Computed values

compound; system; theory; remark; ΔE_diss(0 K) [eV]
gas-phase dissociation ZnEt(iPr) → Zn(iPr) + C2H5; -; B2GP-PLYP-D3(BJ)//ωB97X-D3(BJ); not checked against measurements; 2.66
the gas-phase dissociation Ni(CO)3(NH3) → Ni(CO)3 + NH3; -; ωB97M-V//ωB97X-D3(BJ); not checked against measurements; 0.54
gas-phase dissociation RhCp(C2H4)2 → Rh(C2H4)2 + Cp; -; ωB97M-V//ωB97X-D3(BJ); not checked against measurements; 3.33
reaction Ni(C₂H₄)(CO)₂(g) → Ni(C₂H₄)(CO)(g) + CO(g); -; ωB97M-V//ωB97X-D3(BJ); not checked against measurements; 1.49
reaction AsCl₂Br(g) → AsCl₂(g) + Br(g); -; ωB97M-V//ωB97X-D3(BJ); not checked against measurements; 2.48
reaction InI₃(g) → InI₂(g) + I(g); -; CCSD(T)//ωB97X-D3(BJ); not checked against measurements; 2.53
gas-phase dissociation BH2(OSiMe3) → BH(OSiMe3) + H; -; B2GP-PLYP-D3(BJ)//ωB97X-D3(BJ); not checked against measurements; 4.27
gas-phase dissociation Si(iPr)F2 → SiF2 + iPr; -; r²SCAN-D4//ωB97X-D3(BJ); not checked against measurements; 1.57
gas-phase dissociation GaMe(NH2) → Ga(NH2) + CH3; -; PBE0-D3(BJ)//ωB97X-D3(BJ); not checked against measurements; 1.15
gas-phase dissociation AlH2(OtBu) → AlH2 + OtBu; -; ωB97M-V//ωB97X-D3(BJ); not checked against measurements; 5.06
gas-phase dissociation YCp → Y + Cp; -; B2GP-PLYP-D3(BJ)//ωB97X-D3(BJ); "not checked against measurements; a ground state's spin is unsure; an atom's spin-orbit lowering may be too small"; 4.22
reaction AlOF(g) → AlF(g) + O(g); -; B2GP-PLYP-D3(BJ)//ωB97X-D3(BJ); not checked against measurements; 4.19
the gas-phase dissociation SiClBrI → SiClI + Br; -; r²SCAN-D4//ωB97X-D3(BJ); not checked against measurements; 2.52
gas-phase dissociation TiCl4(SMe2) → TiCl3(SMe2) + Cl; -; ωB97M-V//ωB97X-D3(BJ); not checked against measurements; 3.00
gas-phase dissociation SnMe2(OMe)2 → SnMe2(OMe) + OCH3; -; B2GP-PLYP-D3(BJ)//ωB97X-D3(BJ); not checked against measurements; 3.48
the gas-phase dissociation Ru(C6H6)(cod) → Ru(C6H6) + cod; cod: 1,5-cyclooctadiene; r²SCAN-D4//ωB97X-D3(BJ); not checked against measurements; 3.84
gas-phase dissociation BH(OtBu) → BH + OtBu; -; PBE0-D3(BJ)//ωB97X-D3(BJ); not checked against measurements; 5.36
gas-phase dissociation Hf(EtCp)(NMe2) → Hf(NMe2) + EtCp; -; r²SCAN-D4//ωB97X-D3(BJ); not checked against measurements; 4.10
gas-phase dissociation Sn(vinyl)2 → Sn(vinyl) + C2H3; -; r²SCAN-D4//ωB97X-D3(BJ); not checked against measurements; 2.59
reaction CFClBr(g) → CFBr(g) + Cl(g); -; r²SCAN-D4//ωB97X-D3(BJ); not checked against measurements; 2.83
dissociation of gaseous BI into B and I atoms; -; CCSD(T)//ωB97X-D3(BJ); not checked against measurements; 3.35
the gas-phase dissociation W(CO)4(SMe2) → W(CO)4 + Me2S; -; PBE0-D3(BJ)//ωB97X-D3(BJ); not checked against measurements; 1.77
gas-phase dissociation Rh(Me-amd)(C2H4) → Rh(C2H4) + Me-amd; Me-amd: N,N'-dimethylacetamidinato; B2GP-PLYP-D3(BJ)//ωB97X-D3(BJ); not checked against measurements; 3.36
the gas-phase dissociation GeMe3(vinyl) → GeMe2(vinyl) + CH3; -; ωB97M-V//ωB97X-D3(BJ); not checked against measurements; 3.39
the gas-phase dissociation IrO → Ir + O; -; CCSD(T)//ωB97X-D3(BJ); "not checked against measurements; some of this molecule's thresholds have a large triples correction; includes a large, rough spin-orbit shift; a ground state's spin is unsure"; 4.63
reaction FeH₂(CO)(g) → FeH₂(g) + CO(g); -; ωB97M-V//ωB97X-D3(BJ); "not checked against measurements; a ground state's spin is unsure"; 0.36
gas-phase dissociation Nb(NtBu)(NEt2)3 → Nb(NEt2)3 + NtBu; -; ωB97M-V//ωB97X-D3(BJ); not checked against measurements; 5.60
gas-phase dissociation SiH2(NEt2) → SiH(NEt2) + H; -; PBE0-D3(BJ)//ωB97X-D3(BJ); not checked against measurements; 2.22
gas-phase dissociation InMe(O2CH) → InMe + O2CH; -; B2GP-PLYP-D3(BJ)//ωB97X-D3(BJ); not checked against measurements; 3.10
reaction GeOI(g) → GeI(g) + O(g); -; r²SCAN-D4//ωB97X-D3(BJ); not checked against measurements; 4.38
reaction Ge(NCO)₄(g) → Ge(NCO)₃(g) + NCO(g); -; r²SCAN-D4//ωB97X-D3(BJ); not checked against measurements; 3.86
gas-phase dissociation TiCl3(OEt) → TiCl2(OEt) + Cl; -; ωB97M-V//ωB97X-D3(BJ); not checked against measurements; 3.81